DFT results

Crystal & Space group & Method & Formation energy [eV per atom] \\
\hline
monoclinic Mn1 O8 Te3 Zn1 & C2 & PBE+U & -1.67 \\
TiTaN2 & P3m1 & SevenNet-l3i5 (machine-learned potential) & -1.14 \\